compound & space group & case & method & result \\
\hline
WMoS4 & Cm & - & PET-OMAD-S+D3(BJ) (machine-learned potential) & volume 16.3 Å³ per atom \\
PbBi2ZrO6 & R3 & neutral Pb-on-Bi antisite (site 2 of 2), 30-atom cell & HSEsol & calculated widest gap near the Fermi level 1.662 eV; calculated gap between filled and empty levels 0.812 eV; net spin moment of the cell 1 μB; largest spin moment on one atom 0.192 μB \\
K3GaCl6 & Fm-3m & - & WC & formation energy -1.86 eV per atom \\
Fe₂PdPt(110) & #47 & 6.5 Å film & WC & net magnetic moment 1.72 μB per atom \\